DFT results

Q: What does r2SCAN+rVV10 give for aminated monoclinic HfO2(001), with 3.8 bridging NH2 and 3.8 bridging OH per nm², after replacing 3.8 NH2 per nm² by Cl (1.05 nm² surface cell) (remark: from a provisional projection; the starting surface has a lower form)?
A: The average ICOHP of the Cl-Hf bonds for added Cl coordinated to 1 Hf is -4.55 eV and the mean ICOBI per Cl–Hf bond, added Cl with 1 Hf neighbours is 0.71.